{"formula": "amorphous SiO2 film surface with an areal OH density of 4.1/nm²", "case": "bis(2,4-dimethylpentadienyl)ruthenium adsorbed on a full inhibitor layer of acetic acid (bound by AcOH + OH* → C2H3O2* + H2O; 3.4 per nm²), 1.45 nm² cell", "xc": "optB88-vdW//r2SCAN+rVV10", "remark": "not checked against measurements; one patch of a glass that a learned potential made; the slab has a lower form", "molecular ΔE_ads (negative for binding) [eV]": -1.02}